Calculated properties

crystal, system, theory, remark, "O 1s binding energy shift in the initial-state approximation, relative to the O mean in the pristine film [eV]", "O 1s binding energy shift without final-state effects, relative to the same atom in the absence of the defect [eV]"
amorphous ternary oxide containing indium and zinc in a mole ratio of 2 to 1, "O atom (bonded to 3 In; 3.53 Å from the defect) at interstitial H (charge -1; as a hydroxyl; nearest metals In at 2.4 Å, In at 2.7 Å, In at 2.7 Å, In at 3.3 Å and In at 3.4 Å)", DFT (r2SCAN), "not checked against measurements; a learned potential made the glass; it may ionize in a larger cell; metals trap two of the electrons, and in HSE06 such forms are almost never as stable as charge +1; without the cell's charged background, about 0.2 eV higher per unit of positive charge; with the core hole its sign may differ", -0.26, -0.02
amorphous ternary oxide containing indium and gallium in a mole ratio of 2 to 1, "O atom (bonded to 3 In; 3.55 Å from the defect) at an O vacancy with one H 2.6 Å away (charge -1; as H on metal; the missing O was bonded to 3 In and 1 Ga; the metals nearest to the vacant site are In at 1.7 Å, Ga at 2.2 Å, In at 2.2 Å, Ga at 2.5 Å and Ga at 3.5 Å)", DFT (r2SCAN), "not checked against measurements; a learned potential made the glass; metals trap two of the electrons, and in HSE06 such forms are almost never as stable as charge +1; without the cell's charged background, about 0.2 eV higher per unit of positive charge; with the core hole its sign may differ", -0.29, 0.09
amorphous InGaZnO4 (cooled at 270 K/ps), "O atom (bonded to 2 Ga and 1 Zn; to 1 In, 1 Ga and 1 Zn without the defect; 2.47 Å from the defect) at an O vacancy with one H 3.0 Å away (charge -1; as H on metal; the missing O was bonded to 1 In, 1 Ga and 1 Zn; the metals nearest to the vacant site are Zn at 1.6 Å, In at 2.0 Å, Ga at 2.5 Å, Zn at 3.1 Å and Zn at 3.5 Å)", DFT (r2SCAN), "not checked against measurements; a learned potential made the glass; it may ionize in a larger cell; metals trap two of the electrons, and in HSE06 such forms are almost never as stable as charge +1; includes a lasting rearrangement of the glass; without the cell's charged background, about 0.2 eV higher per unit of positive charge; with the core hole its sign may differ", -0.42, 0.12
"In-Ga-Zn oxide (amorphous, 4:1:1 metal atomic ratio)", "O atom (bonded to 3 In; 2.96 Å from the defect) at an O vacancy holding one H (charge +1; as H on metal; the missing O was bonded to 2 In and 1 Ga; nearest metals Ga at 1.7 Å, In at 2.4 Å, In at 2.6 Å, In at 3.3 Å and In at 3.6 Å)", DFT (r2SCAN), "not checked against measurements; a learned potential made the glass; without the cell's charged background, about 0.2 eV higher per unit of positive charge; with the core hole its sign may differ", -0.32, -0.07
"In-Ga-Zn oxide (amorphous, 2:1:3 metal atomic ratio)", "O atom (bonded to 2 In and 2 Zn; 2.61 Å from the defect) at an O vacancy holding two H (charge +2; as one H on metal and a hydroxyl; the missing O was bonded to 3 In and 1 Zn; nearest metals In at 2.1 Å, In at 2.1 Å, Zn at 2.5 Å, In at 2.6 Å and Zn at 3.2 Å)", DFT (r2SCAN), "not checked against measurements; a learned potential made the glass; without the cell's charged background, about 0.2 eV higher per unit of positive charge; with the core hole its sign may differ", 0.10, 0.35
amorphous ternary oxide containing indium and gallium in a mole ratio of 1 to 2, "O atom (bonded to 3 Ga; 2.64 Å from the defect) at an O vacancy (charge 0; the missing O was bonded to 2 In and 2 Ga; nearest metals Ga at 1.5 Å, In at 1.8 Å, In at 2.2 Å, Ga at 2.5 Å and Ga at 3.7 Å)", DFT (r2SCAN), not checked against measurements; a learned potential made the glass; with the core hole its sign may differ, 0.30, -0.02
amorphous ternary oxide containing indium and zinc in a mole ratio of 1 to 1, "O atom (bonded to 3 In; to 4 In without the defect; 3.93 Å from the defect) at interstitial H (charge -1; as H on metal; nearest metals In at 1.9 Å, In at 2.0 Å, In at 2.6 Å, In at 3.2 Å and In at 3.5 Å)", DFT (r2SCAN), "not checked against measurements; a learned potential made the glass; usually not the lowest form at this charge; without the cell's charged background, about 0.2 eV higher per unit of positive charge; with the core hole its sign may differ", -0.60, -0.17
amorphous ternary oxide containing indium and gallium in a mole ratio of 1 to 5, "O atom (bonded to 3 Ga; 3.12 Å from the defect) at an O vacancy holding one H (charge -1; as H on metal; the missing O was bonded to 1 In and 2 Ga; nearest metals Ga at 1.3 Å, Ga at 2.0 Å, In at 2.2 Å, Ga at 3.5 Å and Ga at 3.6 Å)", DFT (r2SCAN), "not checked against measurements; a learned potential made the glass; metals trap two of the electrons, and in HSE06 such forms are almost never as stable as charge +1; without the cell's charged background, about 0.2 eV higher per unit of positive charge; with the core hole its sign may differ", 0.09, -0.33
"In-Ga-Zn oxide (amorphous, 10:1:1 metal atomic ratio)", "O atom (bonded to 2 In, 1 Ga and 1 Zn; to 3 In and 1 Ga without the defect; 4.00 Å from the defect) at interstitial H (charge +1; as a hydroxyl; nearest metals Zn at 2.5 Å, In at 2.7 Å, In at 2.8 Å, In at 2.8 Å and In at 3.4 Å)", DFT (r2SCAN), "not checked against measurements; a learned potential made the glass; without the cell's charged background, about 0.2 eV higher per unit of positive charge; with the core hole its sign may differ", 0.32, 0.10
"In-Ga-Zn oxide (amorphous, 1:3:6 metal atomic ratio)", "O atom (bonded to 2 Ga and 1 Zn; 2.93 Å from the defect) at interstitial H (charge -1; as H on metal; nearest metals Zn at 1.6 Å, Zn at 1.8 Å, Ga at 2.5 Å, Zn at 3.1 Å and Zn at 3.3 Å)", DFT (r2SCAN), "not checked against measurements; a learned potential made the glass; usually not the lowest form at this charge; without the cell's charged background, about 0.2 eV higher per unit of positive charge; with the core hole its sign may differ", -0.15, 0.25
"In-Ga-Zn oxide (amorphous, 3:2:1 metal atomic ratio)", "O atom (bonded to 2 In and 1 Ga; 3.84 Å from the defect) at interstitial H (charge -1; as H on metal; nearest metals In at 1.8 Å, In at 1.9 Å, Zn at 3.0 Å, In at 3.2 Å and Ga at 3.2 Å)", DFT (r2SCAN), "not checked against measurements; a learned potential made the glass; usually not the lowest form at this charge; includes a lasting rearrangement of the glass; without the cell's charged background, about 0.2 eV higher per unit of positive charge; with the core hole its sign may differ", 0.04, 0.12
amorphous Ga-Zn oxide (Ga:Zn = 1:5), "O atom (bonded to 1 Ga and 2 Zn; 3.78 Å from the defect) at an O vacancy with one H 2.5 Å away (charge -1; as H on metal; the missing O was bonded to 1 Ga and 3 Zn; the metals nearest to the vacant site are Ga at 1.6 Å, Zn at 1.6 Å, Zn at 1.7 Å, Zn at 2.5 Å and Ga at 3.2 Å)", DFT (r2SCAN), "not checked against measurements; a learned potential made the glass; metals trap two of the electrons, and in HSE06 such forms are almost never as stable as charge +1; without the cell's charged background, about 0.2 eV higher per unit of positive charge; with the core hole its sign may differ", -0.22, -0.04
"In-Ga-Zn oxide (amorphous, 1:4:1 metal atomic ratio)", "O atom (bonded to 3 Ga; 3.43 Å from the defect) at an O vacancy (charge +2; the missing O was bonded to 3 Ga; nearest metals Ga at 2.4 Å, Ga at 2.8 Å, Ga at 2.9 Å, Ga at 3.2 Å and Ga at 3.3 Å)", DFT (r2SCAN), "not checked against measurements; a learned potential made the glass; includes a lasting rearrangement of the glass; without the cell's charged background, about 0.2 eV higher per unit of positive charge; with the core hole its sign may differ", -0.09, 0.02
"In-Ga-Zn oxide (amorphous, 1:3:2 metal atomic ratio)", "O atom (bonded to 2 Ga and 1 Zn; 2.93 Å from the defect) at interstitial H (charge +1; as a hydroxyl; nearest metals Ga at 2.4 Å, In at 2.6 Å, Ga at 2.7 Å, Zn at 2.9 Å and Ga at 3.2 Å)", DFT (r2SCAN), "not checked against measurements; a learned potential made the glass; without the cell's charged background, about 0.2 eV higher per unit of positive charge; with the core hole its sign may differ", 0.14, 0.06
amorphous ternary oxide containing indium and zinc in a mole ratio of 1 to 5, "O atom (bonded to 4 Zn; 3.77 Å from the defect) at interstitial H (charge +1; as a hydroxyl; nearest metals Zn at 2.4 Å, Zn at 2.5 Å, Zn at 2.5 Å, Zn at 2.6 Å and In at 2.7 Å)", DFT (r2SCAN), "not checked against measurements; a learned potential made the glass; without the cell's charged background, about 0.2 eV higher per unit of positive charge; with the core hole its sign may differ", 0.32, -0.10
amorphous ternary oxide containing indium and zinc in a mole ratio of 1 to 3, "O atom (bonded to 1 In and 3 Zn; 3.49 Å from the defect) at an O vacancy (charge +2; the missing O was bonded to 1 In and 3 Zn; nearest metals Zn at 2.4 Å, In at 2.4 Å, Zn at 2.5 Å, Zn at 2.7 Å and Zn at 2.9 Å)", DFT (r2SCAN), "not checked against measurements; a learned potential made the glass; without the cell's charged background, about 0.2 eV higher per unit of positive charge; with the core hole its sign may differ", 0.41, 0.11